DFT results

Crystal  Space group  Case  Theory  Remark  Result  experimental value
CaSc2Ga4  Immm  -  r²SCAN  -  3d orbital population per Sc atom (occupied states) 1.7; normalized first moment of the occupied Sc 3d projected density of states about EF -1.38 eV; 4s orbital population per Ga atom (occupied states) 1.1; normalized first moment of the occupied Ga 4s projected density of states about EF -6.56 eV; 4p orbital population per Ga atom (occupied states) 2.6; normalized first moment of the occupied Ga 4p projected density of states about EF -2.31 eV  -
In2 Se3  Cc, no. 9  -  r2SCAN+rVV10  -  B/G 1.91; longitudinal speed of sound 3.00 km/s; transverse speed of sound 1.66 km/s; mean acoustic wave velocity 1.85 km/s; T_Debye 180 K; κph,min 0.37 W/(m·K)  -
Mo4 V5 Zn1  P4/mmm, no. 123  -  r²SCAN  -  energy width ΔE of the hyperbolic window 0.00 eV; mean imaginary dielectric constant ε₂ due to interband transitions at wavelengths of 800 to 2500 nm 64  -
Cl1 H1 S1 Tl2  P21/m, no. 11  -  HSE  -  calculated band gap 2.4 eV  -
Pd14InTe  P4/mmm  -  r²SCAN  -  real part of the dielectric function at 633 nm -11; ε2 at 633 nm 19  -
Cl3 Er1  C2/m, no. 12  -  r2SCAN+rVV10  4f levels left out  hull distance 12 meV/atom; crystal density 3.92 g/cm3  density = 3.77 g/cm³ (monoclinic, 298 K, X-ray density)
Yb2MgS4  Fd-3m  -  r²SCAN  -  heat of formation -1.9 eV per atom  -
Sc2Rh5InGe2  P4/mbm  -  r²SCAN  -  reflectance at 450 nm 46 %; reflectance at 550 nm 52 %; reflectance at 633 nm 57 %; reflectance at 650 nm 57 %  -
La2ScPt3Sn4  P-4m2  119Sn Mössbauer spectrum  r²SCAN  -  ⟨δ⟩ relative to CaSnO3 or SnO2 1.67 mm/s  -
Cu6 Ni2 Pd1  P-6m2, no. 187  -  r²SCAN  -  mean imaginary dielectric constant ε₂ due to interband transitions at wavelengths of 800 to 2500 nm 35  -
Au1 Ga1 Mg2 Sr1  I4mm, no. 107  -  r²SCAN  -  magnitude of the Mg quadrupole coupling constant 1.15 MHz; frequency of the uppermost Mg NQR line 0.346 MHz; electric field gradient Vzz at Ga -1.41 ×10²¹ V/m²; asymmetry parameter η of the Ga EFG tensor 0.00; magnitude of the Ga quadrupole coupling constant 5.82 MHz; frequency of the uppermost Ga NQR line 2.91 MHz  -
Ga1 Ru2 Sn1  Fm-3m, no. 225  -  r²SCAN  -  real part of the dielectric function at 633 nm 9.5; ε2 at 633 nm 12  -
Mo2 S4 Se2 W1  P-6m2, no. 187  -  r2SCAN+rVV10  -  electron density-of-states effective mass 2.3 m_e; effective DOS Nc (T = 300 K) 8.9e+19 per cm³; energy separation between the two lowest conduction bands 0.00 eV; hole mass 0.84 m_e; valence-band density-of-states effective mass 1.9 m_e; NV (300 K) 6.6e+19 per cm³  -
Tl3MnSn2Se6  C2/m  -  r2SCAN+rVV10  -  calculated band gap in the presence of spin-orbit coupling 0.00 eV  -
Mg5 Rh2  R-3m, no. 166  -  r²SCAN  -  4d orbital population per Rh atom (occupied states) 9.0; normalized first moment of the occupied Rh 4d projected density of states about EF -2.10 eV  -
Co1 Li1 O4 P1  Pnma, no. 62  -  r2SCAN+U shifted to the HSE06 gap  -  long-wavelength refractive index 1.70; ε_inf 2.89; refractive index at 589 nm 1.72; long-wavelength Δn 0.008; refractive-index anisotropy at 589 nm 0.007; Abbe number 60  -
Au3 Sb2 Sn1  I4/mmm, no. 139  -  r²SCAN  -  average volume of gold atoms by Bader partitioning 24.6 Å^3; average volume of tin atoms by Bader partitioning 20.4 Å^3; average volume of antimony atoms by Bader partitioning 22.9 Å^3  -
Au1 Bi6 Pd3 Sb2  R-3, no. 148  -  r2SCAN+rVV10  -  average volume of palladium atoms by Bader partitioning 20.7 Å^3; average volume of gold atoms by Bader partitioning 24.6 Å^3; average volume of bismuth atoms by Bader partitioning 27.3 Å^3; average volume of antimony atoms by Bader partitioning 26.9 Å^3  -
Au1 C1 La2 Mn1  P4/mmm, no. 123  -  r²SCAN  -  5d orbital population per Au atom (occupied states) 9.6; normalized first moment of the occupied Au 5d projected density of states about EF -4.71 eV; 2p orbital population per C atom (occupied states) 3.4; normalized first moment of the occupied C 2p projected density of states about EF -2.46 eV  -
Pt2Ag4Au5  C2/m  -  r²SCAN  -  bulk resistivity times mean free path along the axis where the product is largest 14.9 ×10⁻¹⁶ Ω m²  -
Y10Ga3Si3  P-62m  -  r²SCAN  -  V/N 26 Å^3/atom  -
ordered Sr0.5Ca0.5Y2S4  R3m, no. 160  -  r2SCAN+rVV10  -  electron density-of-states effective mass 1.0 m_e; effective DOS Nc (T = 300 K) 2.6e+19 per cm³; energy separation between the two lowest conduction bands 0.00 eV; hole mass 1.7 m_e; valence-band density-of-states effective mass 5.2 m_e; NV (300 K) 2.9e+20 per cm³  -
Cr3 Pt1  Pm-3n, no. 223  -  r²SCAN  -  C_abs/V of a small sphere in water (400–700 nm) 11 μm²/μm³; C_abs/V of a small sphere in water (700–1350 nm) 4.4 μm²/μm³  -
Al3 Mn1  Pmmn, no. 59  -  r²SCAN  -  Drude plasma energy ħΩ_p 2.08 eV; Fermi velocity vF (rms) 3.28 ×10⁵ m/s; λ × ρ0 41.8 ×10⁻¹⁶ Ω m²; min. plasma freq. 1.27 eV; maximum plasma frequency 2.73 eV; figure of merit ρλ along the optimal transport axis 28.8 ×10⁻¹⁶ Ω m²  -